C-site P (PC) (site 1 of 2) in Ti5C4O [R-3m, No. 166] (1 in 16) was studied in r2SCAN, where its ΔE_sub equals 1.7 eV.

Within MACE-MPA-0 (machine-learned potential), a neutral Pb vacancy (site 2 of 4) in Pb7STe6 [P-1] (28-atom cell, from the pure elements) is found to have an energy of formation of 1.4 eV.